Calculated properties

Compound	Functional	Remark	Energy of the defect at the boundary minus that of the same defect in bulk NiSi [eV]
diffusion of the pair of substitutional Sn and a vacancy on Ni sites along the (110) twin boundary in MnP-type NiSi	r²SCAN	not checked against measurements; the defect's lowest form includes an antisite, and might come apart	-1.15